First-principles data

We ran PBEsol on HSE06 geometries on Ge_Zr in monoclinic ZrO2 [P2_1/c] (charge -1, spin 1/2, about C1 symmetry, nucleus: Zr with 7 O at 2.04 to 2.28 Å, 3.65 Å from the atom with the most spin) (remark: this charge is never the stable one) and found that its quadrupole interaction constant eQV_zz/h for zirconium-91 is -21.3 MHz and its N↑ − N↓ in the atom's Voronoi cell is 0.014 electrons.